{"formula": "Np₄S₃O", "sg": "Pm-3m, no. 221", "xc": "r²SCAN", "volume [Å³ per atom]": 21}
{"formula": "wurtzite MgSe", "sg": "P63mc", "xc": "HSE06", "calculated widest gap near the Fermi level [eV]": 3.616, "calculated gap between filled and empty levels [eV]": 3.616, "experiment": "MgSe (zincblende, F-43m): band gap = 4.0 eV"}
{"formula": "Sr₃Ca₃As₄P₂", "sg": "P-62m, no. 189", "case": "neutral Ca on the Sr site, calculated in a cell of 36 atoms", "xc": "r²SCAN", "calculated widest gap near the Fermi level [eV]": 0.382, "calculated gap between filled and empty levels [eV]": 0.382}
{"formula": "In₂GaP₂Sb", "sg": "I-4m2, no. 119", "xc": "SCAN+rVV10", "remark": "doubtful: it includes the strain energy of another functional's geometry", "energy of formation [eV per atom]": -0.2}
{"formula": "ordered CdS₀.₆Se₀.₄", "sg": "Immm, no. 71", "case": "Bi-on-S substitution (site 1 of 2), substituted fraction x = 1/9", "xc": "r2SCAN+SOC", "remark": "doubtful: it includes the strain energy of another functional's geometry", "substitution energy [eV]": 2.9}
{"formula": "L12 AuCu₃", "sg": "Pm-3m, no. 221", "xc": "r2SCAN+D3(BJ)", "density of states within about 0.4 eV of the Fermi level [states/eV per atom]": 0.279}
{"formula": "Ti₆MoCu", "sg": "I4/mmm, no. 139", "case": "(100)-oriented surface, 6.4 Å thick film", "xc": "SOGGA", "work function [eV]": 4.1}
{"formula": "MgTe", "sg": "R-3m, no. 166", "case": "ultrathin sheet, 1L", "xc": "PBEsol+D3(BJ)", "calculated band gap [eV]": 2.9, "experiment": "bulk MgTe (phase not stated): band gap = 3.49 eV"}
{"formula": "PtPdAuBi", "sg": "F-43m, no. 216", "case": "neutral Pd vacancy, 32-atom host supercell, chemical potentials taken from the elemental phases", "xc": "TM", "remark": "doubtful: it includes the strain energy of another functional's geometry", "defect formation energy [eV]": 0.5}
{"formula": "Cr3Si-type Nb₃Pt", "xc": "vdW-DF2", "density of states within about 0.4 eV of the Fermi level [states/eV per atom]": 1.139}
{"formula": "α2-Ti₃Al", "case": "neutral Al vacancy, calculated in a cell of 24 atoms", "xc": "TPSS", "calculated gap between filled and empty levels [eV]": 0.000}
{"formula": "Sr₂PtAl", "sg": "R3m, no. 160", "xc": "optB88-vdW", "density of states within about 0.2 eV of the Fermi level [states/eV per atom]": 0.796, "mean Fermi velocity [10⁵ m/s]": 4.267}